Simulation summary

| Crystal | Functional | Remark | E_d (hopping, easiest direction) [eV] |
|---|---|---|---|
| a single Zn adatom on diamond(111), with one H on each top C atom | r²SCAN+rVV10 | this method missed its lab check on barriers; a barrier under about 0.01 eV isn't resolved | 0.002 |